r2SCAN+D4 predicts that 2H-molybdenum(IV) telluride has a net magnetization of 0.0 Bohr magnetons per atom.
DFT (HSE06) predicts that Mn2CrSbO6 (space group R3) (start: HSE06) has a HSE06 starting-point band gap for G0W0 of 3.18 eV.
r2SCAN+U+rVV10 gives VBa3O5 (space group #140) a volumetric mass density of 5.84 g/cc and an E_hull (compound itself excluded from the hull) of -14 meV per atom.
r2SCAN meta-GGA predicts that Fe2CoGa4 (space group C2/m) has a net magnetization of 0.0 Bohr magnetons per atom.
r2SCAN meta-GGA predicts that Sr2MgAs2O8 (space group #14) has a ΔEf of -2.4 eV per atom.
r2SCAN meta-GGA gives Sn2CuBa (space group #63) a volumetric mass density of 6.63 g/cc, an E_hull (compound itself excluded from the hull) of 25 meV per atom, an atomization energy per atom of 3.59 eV per atom and a D(EF) of 0.45 per eV per atom.
r2SCAN meta-GGA gives GaBiTeO6 (space group #163) a weighted surface energy of the Wulff shape of 0.86 J/m2, a percentage of total facet area from the dominant form in the equilibrium morphology of 54 %, a flatness of the minimum-surface-energy crystal shape of 1.17, an elongation of the Wulff shape of 1, a Wadell sphericity of the Wulff polyhedron of 0.941 and a ΔEf (5 nm particle) of -1.400 eV per atom.
derived from HSE06, and from the study of doping limits (r2SCAN, against HSE06's band edges) predicts that ZnP (space group #61) has a separation of the n-type and p-type Fermi-level pinning energies of 1.70 eV.
DFT (PBEsol) predicts that C15 Al2Sc (space group #227) has a volumetric mass density of 3.08 g/cc, an E_hull (compound itself excluded from the hull) of -20 meV per atom and a D(EF) of 0.63 per eV per atom. Experiment gives Al2Sc (Fd-3m) a density of 3.017 g/cm³ (X-ray density).
the study of a defect (r2SCAN+rVV10, against HSE06's band edges) gives H_i in Ga4Sb3As (space group #121) a defect formation energy (DFE) with EF at the center of the band gap, under defect-favoring growth conditions of 2.10 eV.
r2SCAN meta-GGA predicts that a (001) slab of GaHf (space group #57) has a work function Φ of 3.7 eV.
r2SCAN+rVV10 predicts that BiCrO3 (space group C2/c) has a volumetric mass density of 8.77 g/cc, an E_hull (compound itself excluded from the hull) of 8 meV per atom and an atomization energy per atom of 4.88 eV per atom. When BiCrO3 (C2/c) is measured, the density is 8.715 g/cm³ (perovskite, from unit-cell volume).
r2SCAN meta-GGA gives Ga4ThDy2 (space group #71) a ΔEf of -0.8 eV per atom.
r2SCAN meta-GGA gives V2Ta (space group #139) a maximum atomic magnetic moment μ_max of 1.23 Bohr magnetons, a saturation magnetization of 0.00 T, a magnitude of the spin polarization at the Fermi level of 0.00 % and a magnetic energy difference ΔE = E_other − EFM (lowest-energy other order) of -35 meV per magnetic atom.
the study of a defect in DD-RSH-CAM (with r2SCAN+rVV10's lattice and size correction) predicts that Te_i in InSiTe3 (space group #162) has a DD-RSH-CAM donor ionization energy of 0.30 eV and a min(ET − EV, EC − ET) for the deepest defect level in DD-RSH-CAM of 0.49 eV.
HSE06 hybrid DFT gives AlLi4SbO6 (space group #5) a calculated smallest direct band-gap energy Eg,dir of 6.20 eV.
r2SCAN+rVV10 predicts that ZrP2O7 (space group Pnnm) has a net magnetization of 0.0 Bohr magnetons per atom.
r2SCANh gives OsSn7Ga16O32 (space group #8) a net magnetization of 0.0 Bohr magnetons per atom.
the study of a defect (r2SCAN, against HSE06's band edges) predicts that Fe_Ga in GaNbO4 (gallium orthoniobate) (space group #12) has a defect formation energy (DFE) with EF at the center of the band gap, under defect-favoring growth conditions of 0.20 eV.
r2SCAN meta-GGA gives a (100) slab of YCrO3 (yttrium orthochromite) (space group #62) (remark: on (100), next to Cr and O) a dissociation barrier of adsorbed H2 (r2SCAN) of 0.36 eV, a r²SCAN barrier height Eb for dissociative chemisorption of gaseous H2 of 0.19 eV and an energy of the H2 dissociation transition state with the r2SCAN functional of 0.19 eV.
r2SCAN meta-GGA predicts that YCaSi2 (space group #51) has a G of 57 GPa and a Young's modulus of 135 GPa.
r2SCAN+rVV10 gives NbIn7Hg16Ag8Se32 (space group #1) (remark: the magnetic order is undecided) a net magnetization of 0.0 Bohr magnetons per atom.
r2SCAN meta-GGA predicts that Al42C18ON18 (space group #157) (no spin) has a mean atomic volume of 11 Å³ per atom.
r2SCAN meta-GGA predicts that SrSc4Pd5 (space group P4/mmm) has a G of 37 GPa and a Young's modulus of 97 GPa.
r2SCAN+U gives F_i in B1 chromium mononitride a binding energy of an extra fluorine atom to the host lattice of -3.18 eV, an effective volume of one added fluorine atom of 14.0 Å3 and a change in total magnetic moment of the cell on adding one F atom of 1 Bohr magnetons.
r2SCAN linear response, Monte Carlo gives Fe3Zr2Si (space group #194) (transition: Curie) a Curie temperature from linear-response exchange parameters of 710 K.
BEEF-vdW, on RPBE's structures gives a (110) slab of InCuDy (space group #216) (slab: large) an E_ads(Cl) from BEEF-vdW of -2.74 eV, a ΔE_OH* (BEEF-vdW) of -2.11 eV and a BEEF-vdW adsorption energy of Cl relative to that of OH of -0.63 eV.
DFT (PBEsol) predicts that a neutral In vacancy in LaPdIn5 (space group P4/mmm) (In-rich) has an energy of formation of 1.0 eV.
r2SCANh predicts that CuGeAsSe (space group #160) has a ΔEf of -0.2 eV per atom.
r2SCAN meta-GGA predicts that Na2GeOS2 (space group Cmc21) has a volumetric mass density of 2.64 g/cc, an E_hull (compound itself excluded from the hull) of -8 meV per atom and an atomization energy per atom of 3.80 eV per atom.
r2SCAN meta-GGA predicts that a (0001) slab of PdGe64 (space group #166) has a γ_surf of 1.2 J/m2.
r2SCAN meta-GGA gives BaGe (space group Cmcm) a ΔEf of -0.7 eV per atom.